## bare W(110), surface W atom (bonded to 10 W, and to N of the adsorbate; 0.1 Å above the adsorbate-free surface's top heavy atom; one of 2 alike) beside intact adsorbed 1,2,4-triazole, coverage 0.88 per nm²
RPBE ΔSCF on r²SCAN+rVV10 geometries results
remark: its lab check passed, but had no case like this
W 4f7/2 binding energy (referenced to the Fermi level, calibrated to one measured line): 31.32 eV
binding energy offset of the tungsten 4f7/2 photoemission peak from the substrate's own peak: -0.07 eV